| Formula | Symmetry | System | Method | Remark | Result |
|---|---|---|---|---|---|
| polar orthorhombic (Pca21) ZrO2 with Mn on 3.12% of the cation sites and compensating vacancies on 1.56% of the O sites | - | stress-free, one quasi-random Zr31MnO63 cell | GGA-PBEsol | not checked against measurements | a-axis lattice parameter 5.251 angstrom; lattice constant b 5.047 angstrom; unit-cell edge c 5.082 angstrom |
| amorphous gallium-zinc oxide (1:2 Ga:Zn) | - | O atom (bonded to 1 Ga and 2 Zn; 3.15 Å from the defect) at an O vacancy holding one H (charge -1; as H on metal; the missing O was bonded to 1 Ga and 3 Zn; nearest metals Zn at 1.5 Å, Zn at 1.6 Å, Zn at 1.8 Å, Zn at 2.0 Å and Zn at 3.3 Å) | r²SCAN | such values missed their lab check; a learned potential made the glass; metals trap two of the electrons, and in HSE06 such forms are almost never as stable as charge +1; the sign means little, as η is near 1 | NQCC C_Q for ¹⁷O -4.24 MHz; electric-field-gradient (EFG) asymmetry η 0.97 |
| GaN(0001), with three Cl for every four top Ga atoms | - | band of the Ga-Cl stretch of Cl bonded to Ga (mixed with the motion of the slab's own bonds; 3 modes per cell), A<sub>cell</sub> = 1.0 nm² | rev-vdW-DF2 | not checked against measurements; the slab has an unscreened polarization field; less sure, as it couples to atoms that were held | IR intensity per cell with the field normal to the surface 39 km/mol |
| gas-phase dissociation Rh(MeCp)(CO) → Rh(CO) + MeCp | - | - | r2SCAN-D4//ωB97X-D3(BJ) | not checked against measurements; a ground state's spin is unsure | dissociation energy at 0 K 3.03 eV |
| monoclinic zirconium oxide | P2<sub>1</sub>/c | N<sub>O</sub>–Cl<sub>O</sub> center, lowest formation energy configuration for each q | HSE | not checked against measurements | relaxation volume for q = -1, E<sub>F</sub> at the VBM 6.8 Å3; trace of the relaxation volume tensor for q = -1, E<sub>F</sub> at the CBM 7.4 Å3 |
| amorphous Ga-Zn oxide (Ga:Zn = 1:1) | - | O atom (neighbours Zn at 1.94 Å (which has 3 O), Ga at 1.95 Å (5 O), Zn at 2.01 Å (4 O), Zn at 2.14 Å (3 O); 1.97 Å from the defect) at an O vacancy holding one H (charge 0; as H on metal; the missing O was bonded to 1 Ga and 3 Zn; nearest metals Zn at 1.7 Å, Zn at 2.0 Å, Ga at 2.2 Å, Zn at 2.3 Å and Ga at 3.3 Å) | r²SCAN | a learned potential made the glass; this form is never the stable one in HSE06 | site-projected s spin magnetisation (PAW sphere) 0.009 electrons; p spin population ρ<sub>p</sub> inside the atom's PAW sphere 0.074 electrons |
| amorphous InGaZnO4 of low density (5.24 g/cm³) | - | In atom (bonded to 4 O; 3.03 Å from the defect) at an O vacancy holding two H (charge +2; as one H on metal and a hydroxyl; the missing O was bonded to 1 In, 1 Ga and 1 Zn; nearest metals Ga at 1.6 Å, Zn at 2.0 Å, Zn at 3.0 Å, In at 3.0 Å and In at 3.6 Å) | r²SCAN | not checked against measurements; a learned potential made the glass; without the cell's charged background, about 0.2 eV higher per unit of positive charge; with the core hole its sign may differ | initial-state In 1s core-level shift (CLS) from the mean In binding energy in the defect-free film 0.83 eV; initial-state ΔBE(In 1s) vs. the same atom without the defect 0.75 eV |
| gas-phase reaction InMe2(SMe) → InMe2 + SMe | - | - | ωB97M-V//PBE0-D3(BJ) | not checked against measurements | enthalpy of bond dissociation at 298 K 305.5 kJ mol⁻¹; reaction Gibbs free energy at 298 K and 1 bar 259 kJ mol⁻¹; reaction Gibbs free energy at 500 K and 1 bar 224 kJ mol⁻¹; reaction Gibbs free energy at 700 K and 1 bar 190 kJ mol⁻¹ |
| oxidative addition Ru(tmm)(CO)<sub>2</sub>(g) + CH<sub>4</sub>(g) → RuH(CH<sub>3</sub>)(tmm)(CO)<sub>2</sub>(g) | - | tmm: trimethylenemethane | r2SCAN-D4//ωB97X-D3(BJ) | the same calculation in ωB97M-V missed its lab check on transition metals' reaction enthalpies; a species has a lower, rearranged form | molar reaction enthalpy Δ<sub>r</sub>H at T = 298 K 182.3 kJ mol⁻¹ |
| surface decomposition of CHOH* to COH* + H* on the Al termination of θ-CuAl<sub>2</sub>(001) | - | - | RPBE//rev-vdW-DF2 | - | intrinsic activation energy of the surface step, from the adsorbed reactant 1.67 eV |
| HfP2 | Pnma | r2SCAN structure, axes b < a < c | GGA-PBEsol | - | ρ₀λ product along a (constant mean free path approximation) 41.4 ×10⁻¹⁶ Ω m²; ρλ along the b axis at constant λ 65.7 ×10⁻¹⁶ Ω m²; product of bulk resistivity and electron mean free path for current along c, with constant mean free path 105 ×10⁻¹⁶ Ω m²; constant-mean-free-path ρλ (harmonic mean over the three principal axes) 61.4 ×10⁻¹⁶ Ω m² |
| CH3C(O)2CHC(CH2)O adsorbed on Mo(111) | - | - | rev-vdW-DF2 | - | shortest adsorbate-to-substrate C–Mo bond distance 2.31 angstrom; shortest adsorbate-to-substrate O–Mo bond distance 1.93 angstrom; r<sub>max</sub>(C–C), adsorbate-internal bonds 1.53 angstrom; maximum C-O bond length within the adsorbate 1.45 angstrom |
| (0001) surface of β-Si<sub>3</sub>N<sub>4</sub> with NH<sub>2</sub> and NH coverages of 6.0 and 6.0 nm⁻² | - | C atom (in C4H8O; bonded to 3 H and C) of reacted butanal (turned into C4H10NO (with NH2 from the slab, on Si)), areal coverage of 0.67 per square nanometer | r2SCAN+rVV10 | other products may be lower | d(C–H) 1.09 angstrom; r(C-C) 1.52 angstrom; z coordinate relative to the highest non-hydrogen atom of the slab without adsorbate 3.0 angstrom |
| hcp Ru(0001) / 7 atomic planes of N-terminated rock-salt TiN(111) / CsCl-type RuAl(110) junction | - | stacking sequence from the bottom, 12:10:6 surface-cell match, coherency strain at most 3.8%, relative azimuthal rotation of close-packed rows between neighbours 27° then 21° | r2SCAN + Landauer transport | this method missed its lab check on sharp joins of pure metals; an idealized interface; it has moments that may be an artifact | resistance–area product (RA) 2.16 fΩ m²; mean electron reflectivity seen from the lower Ru 78.9 %; ⟨R⟩ from the top RuAl side 74.0 %; Landauer G/A 0.3531 ×10¹⁵ S/m² |
| gas-phase dissociative ionization e⁻ + GeCl2(NMe2)2 → GeCl2(NMe2)⁺ + NMe2 + 2 e⁻ | - | - | ωB97M-V//ωB97X-D3(BJ) | not checked against measurements | minimum energy thermochemically required for the reaction at 0 K 10.37 eV |
| V_O defect in the interface region of a-HfO<sub>2</sub> on a-In<sub>2</sub>O<sub>3</sub> | - | 6.5 Å into the a-In<sub>2</sub>O<sub>3</sub> layer from interface 2, bonded to 4 In, E<sub>F</sub> at E<sub>V</sub>(a-In<sub>2</sub>O<sub>3</sub>), reference: O<sub>2</sub> molecules | HISS | one site in one model; not converged with the cell's size; a lower structure may be missing; not checked against measurements | formation energy for a defect charge of +2 -2.26 eV |
| amorphous In-Ga-Zn oxide (In:Ga:Zn = 4:2:3) | - | O atom (bonded to 1 In, 1 Ga and 2 Zn; to 1 In, 1 Ga and 1 Zn without the defect; 3.01 Å from the defect) at interstitial H (charge +1; as a hydroxyl; nearest metals Zn at 2.4 Å, Zn at 2.5 Å, Zn at 2.6 Å, In at 2.8 Å and In at 3.6 Å) | HSE06 on r2SCAN geometries | such values missed their lab check; a learned potential made the glass; includes a lasting rearrangement of the glass | NQCC C_Q for ¹⁷O 2.84 MHz |
| an interstitial O2 molecule in amorphous In2O3 | - | at a site beside a void where it rests at charge 0 as a triplet O2 molecule, with O bonded to no metal, and O bonded to no metal, Fermi level at the conduction band minimum, against O2 gas | DD-PBE0 | a learned potential made the glass; not checked against measurements, and a related check on crystals missed; without dispersion; one site in one model | energy of formation for charge state 0 1.34 eV; energy of formation for charge state -1 0.33 eV; energy of formation for charge state -2 -0.24 eV |
| a shorted capacitor of polar (Pca21) Hf0.5Zr0.5O2 (001) between Ti-ended TiN(111) electrodes | - | 8 cation planes thick, ordered alloy, rock-salt TiN strained to fit the film, abrupt single-domain model, polarization counted from cubic fluorite, with 1 O removed for each outermost cation at its top interface, polarized toward the top interface, at the interface that the polarization points away from | r2SCAN+rVV10 | not checked against measurements | surface density of contacts between the film's O and the electrode's Ti 22.7 per nm²; minimum d(O–Ti) across the interface (film O, electrode Ti) 2.07 angstrom; average O–Ti contact length (O in the film, Ti in the electrode) 2.16 angstrom; surface density of contacts between the film's Zr and the electrode's Ti 13.9 per nm²; minimum d(Zr–Ti) across the interface (film Zr, electrode Ti) 2.89 angstrom; average Zr–Ti contact length (Zr in the film, Ti in the electrode) 3.46 angstrom |
| wurtzite ZnO | P63mc | Co on Zn's site, charge 0, spin 3/2, about C3v symmetry, nucleus: Co with 4 O at 1.97 to 1.99 Å, part of the defect and with the most spin | PBEsol on HSE06 geometries | not a gapped ground state in this method | atomic spin population (Voronoi partitioning) 2.676 electrons |
| Si<sub>0.5</sub>Ge<sub>0.5</sub>(100)(2×1) surface with one hydrogen atom bonded to each end of every dimer | - | C atom (in CH3; bonded to 3 H, and to Si of the surface) of reacted CH2 (turned into CH3 (with H from the slab, on Si)), areal coverage of 0.82 per square nanometer | HSE06 ΔSCF on r2SCAN+rVV10 geometries | one random arrangement of the alloy; other products may be lower | C 1s core-level binding energy (CLBE, from the surface's pre-adsorption vacuum level, aligned to one measured peak) 288.76 eV |
| iridium (Ir) | Fm-3m | O_Ir–O_Ir pair (both O atoms off-center), 108-site supercell, 5.82 Å apart, on lattice sites 4.72 Å apart, sharing no host neighbours, each O beside 3 Ir | r²SCAN | - | change in relaxation volume upon pair formation 0.3 Å3; largest shift in position of any host atom 0.13 angstrom; Bader charge on O (lower of 2 distinct values) -0.80 e; Bader charge on O (higher of 2 distinct values) -0.79 e; nearest O–Ir separation 2.00 angstrom; off-center displacement of O (lower of 2 different values) 1.12 angstrom |
| amorphous phase of In-Ga-Zn-O with 2:1:2 cation stoichiometry | - | In atom (with a share of the trapped electrons; neighbours O at 2.12, 2.19, 2.39 and 2.42 Å; nearest metal In at 3.10 Å; 1.85 Å from the defect) at an O vacancy (charge 0; the missing O was bonded to 3 In; nearest metals In at 1.8 Å, In at 1.9 Å, In at 2.5 Å, In at 3.2 Å and Zn at 3.5 Å) | LAK on r2SCAN geometries | such values missed their lab check, which had only other elements; a learned potential made the glass | ¹¹⁵In quadrupolar coupling constant C_Q 261 MHz; electric-field-gradient (EFG) asymmetry η 0.30 |
| gas-phase dissociative electron attachment e⁻ + AlCl3(py) → AlCl2(py)⁻ (as loosely held pieces) + Cl | - | py: pyridine | ωB97M-V//ωB97X-D3(BJ) | not checked against measurements; a ground state's spin is unsure | minimum energy thermochemically required for the reaction at 0 K 3.93 eV |
| gaseous IrCp(C2Me2) | - | name: (2-butyne)(cyclopentadienyl)iridium | ωB97M-V without VV10//ωB97X-D3(BJ) | - | total dipole moment 0.05 D |
| α-cristobalite SiO2(101) with 4.9 single silanols per nm² | - | O atom (in a molecule with no bond to the surface; bonded to H and O; accepting an H bond from O) of intact adsorbed H2O2, coverage 0.61 per nm² | r2SCAN on r2SCAN+rVV10 geometries | less sure, as electrons probably drifted into a level that the hole pulls down | Bader atomic charge q(O) in the core-hole final state, hole charge counted -0.43 e; core-hole-induced increase in the adsorbate's Bader electron count (overestimates CT) 0.22 |
| gas-phase dissociative ionization e⁻ + C2HF3 → CF2=CH + F⁺ + 2 e⁻ | - | parent molecule: trifluoroethylene | PBE0-D3(BJ)//ωB97X-D3(BJ) | - | minimum energy thermochemically required for the reaction at 0 K 22.50 eV |
| the reaction SiH3F* → SiH3* + F* on Si-terminated MnP-type RhSi(011) (axes b < a < c) | - | - | harmonic transition-state theory on optB88-vdW//rev-vdW-DF2 | the same calculation in rev-vdW-DF2 missed its lab check on barriers; only an estimate, as no saddle converged | log₁₀ of the forward rate constant k<sub>f</sub> (s⁻¹) at 200 °C 11.6; log₁₀ of the forward rate constant k<sub>f</sub> (s⁻¹) at 300 °C 11.9; log₁₀ of the forward rate constant k<sub>f</sub> (s⁻¹) at 400 °C 12.1; base-10 logarithm of the per-site reverse rate constant in s⁻¹ at 300 °C and unit coverages 3.1; log₁₀ of the surface reaction probability per collision from the gas phase at 300 °C -0.2 |
| gas-phase reaction SiH3(NH2) → SiH2 + NH3 | - | - | PBE0-D3(BJ) | not checked against measurements | ΔH(298 K) of reaction 276.5 kJ mol⁻¹; entropy change of the reaction at 298 K and 1 bar 136 J/(mol K) |
| amorphous In-Ga-Zn oxide (In:Ga:Zn = 3:1:1) | - | In atom (with a share of the trapped electrons; neighbours O at 2.16, 2.18, 2.18 and 2.59 Å; nearest metal Zn at 3.03 Å; 2.01 Å from the defect) at an O vacancy (charge 0; the missing O was bonded to 2 In and 1 Zn; nearest metals In at 2.0 Å, Zn at 2.1 Å, In at 2.6 Å, In at 2.7 Å and Ga at 3.4 Å) | LAK ΔSCF on r2SCAN geometries | not checked against measurements; a learned potential made the glass; it may ionize in a larger cell | E<sub>B</sub>(In 3d) − ⟨E<sub>B</sub>(In 3d, defect-free film)⟩ -0.70 eV |
| pristine InP(110) | - | N atom (in C2H6N; bonded to 2 C, and to In of the surface) of the adsorbed product of the step Hf(NMe2)4 → Hf(NMe2)3* + NMe2*, areal coverage of 0.68 per square nanometer | r2SCAN+rVV10 | the product may have lower forms | d<sub>min</sub>(N–C) 1.44 angstrom; length of the longest nitrogen–carbon bond 1.45 angstrom; adsorbate–surface N–In bond length 2.09 angstrom; z coordinate relative to the highest non-hydrogen atom of the slab without adsorbate 1.8 angstrom |
| clean α-Al<sub>2</sub>O<sub>3</sub>(0001) | - | surface O atom (bonded to 3 Al, and to Si of the adsorbate; 0.1 Å below the adsorbate-free surface's top heavy atom; one of 3 alike) beside reacted SiF2 (split into Si (on O) and 2 × F (on Al)), areal coverage of 0.73 per square nanometer | r2SCAN ΔSCF on r2SCAN+rVV10 geometries | its lab check passed, but had no case like this; other products may be lower | O 1s core-level binding energy (CLBE, from the surface's pre-adsorption vacuum level, aligned to one measured peak) 536.38 eV; O 1s core-level shift with respect to the substrate line 1.04 eV; O 1s CLS in the initial-state approximation, relative to the substrate peak 0.96 eV; O 1s XPS shift due to final-state effects, measured from the substrate's own peak 0.08 eV |